DFT (LDA) run on LiGaSTe (P3m1) finished: volume = 21.5 Å^3/atom
DFT-PBEsol run on TlHBr2 (I4/mcm) finished: elastic constant C13 = 13.85 GPa, elastic constant C33 = 18.57 GPa, elastic constant C44 = 6.76 GPa, ν_VRH = 0.326, polycrystalline longitudinal sound velocity = 2.214 km s⁻¹, transverse wave speed cT in a polycrystalline solid = 1.125 km s⁻¹
rSCAN run on MnCr2PbSe6 (R3) finished: density of states N(E) averaged over approximately EF ± 0.2 eV = 0.301 states/eV per atom, spin polarization near the Fermi level = 77.81 %, highest spin magnetic moment among all atomic sites = 3.799 μ_B
r2SCAN+rVV10 run on Mn3Al (P6_3/mmc) (remark: not the ground state) finished: density of states N(E) averaged over approximately EF ± 0.2 eV = 0.681 states/eV per atom, spin polarization near the Fermi level = -51.66 %, highest spin magnetic moment among all atomic sites = 3.465 μ_B
DFT-r2SCAN run on Zr3Pd2NiAl3 (P-62m), -1% strain applied along the [11-20] axis finished: volume = 17.0 Å^3/atom
DFT-PBEsol run on TaNb4MoC3 (Cm) finished: density of states N(E) averaged over approximately EF ± 0.2 eV = 0.390 states/eV per atom
DFT-PBEsol run on Co4NiCu5 (Cm), +1.2% isotropic strain within the (100) plane finished: density of states N(E) averaged over approximately EF ± 0.2 eV = 1.022 states/eV per atom, spin polarization near the Fermi level = -62.46 %, highest spin magnetic moment among all atomic sites = 1.597 μ_B, strain-induced change in total energy = 2.874 meV atom⁻¹, average of the two in-plane principal stresses (tension taken as positive) = 3.620 GPa
DFT (LDA) run on NaCdF3 (Pm-3m) finished: onset of the high-absorption region (α ≥ 10/μm) = 4.501 eV, 589 nm reflectivity = 4.456 %, index of refraction at 589 nm = 1.535, imaginary refractive index (589 nm) = 0.000, index of refraction at 193 nm = 1.372, imaginary refractive index (193 nm) = 0.500